formula & symmetry & system & functional & remark & total magnetic moment per atom [μB/atom] & observed \\
\hline
Ni$_{4}$PtCo$_{2}$ & Imm2, orthorhombic & - & DFT-PBEsol & - & 0.9 & - \\
CrSb$_{3}$S$_{8}$ & R$\bar{3}$m, rhombohedral & 2D sheet, 1-layer & DFT-r2SCAN & - & 0.2 & - \\
FeYF$_{6}$(100) slab & C2/m, monoclinic & film thickness 13.1 Å & DFT-HSE06 & - & 0.6 & - \\
NiMnYGe$_{2}$(100) slab & I$\bar{4}$m2, tetragonal & film thickness 8.0 Å & DFT-PBEsol & - & 0.6 & - \\
TiNiSi-type CoMnGe(010) slab & - & film thickness 5.6 Å & HSEsol & - & 1.9 & - \\
LaCo2AsN & Cmcm & - & DFT-HSE06 & - & 0.8 & - \\
MnSnSb2O8 & Cmmm & - & DFT (LDA) & not the ground state & 0.4 & - \\
MnCuSrTe$_{3}$(010) slab & P2$_{1}$/m, monoclinic & film thickness 8.3 Å & r²SCAN+rVV10 & - & 0.7 & - \\
PtMn$_{3}$S$_{8}$ & R$\bar{3}$m, rhombohedral & - & rVV10 & - & 0.7 & - \\
GaMn$_{3}$ & Pm$\bar{3}$m, cubic & - & WC & - & 1.1 & GaMn3 (D022, I4/mmm): saturation moment per atom = 0.26 μB \\
Co$_{4}$Ni & I4/mmm, tetragonal & - & DFT-PBEsol & - & 1.4 & - \\
RuTlCs$_{2}$F$_{6}$ & Fm$\bar{3}$m, cubic & - & DFT-PBEsol & - & 0.1 & - \\
Ni$_{3}$Co$_{4}$Ru(110) slab & Pmm2, orthorhombic & film thickness 6.1 Å & DFT-r2SCAN & - & 1.5 & - \\
Cr$_{2}$As(100) slab & P4/nmm, tetragonal & film thickness 7.0 Å & DFT-r2SCAN & - & 1.3 & - \\
In$_{2}$Pt$_{8}$Ni$_{5}$Fe & Fmmm, orthorhombic & - & DFT-PBEsol & - & 0.5 & - \\
B19 TiAu & Pmma & (100) surface, 18.4 Å film & HSE12s & doubtful: the cells may be in different spin or electronic states, so their differences needn't come from the stated change & 0.8 & - \\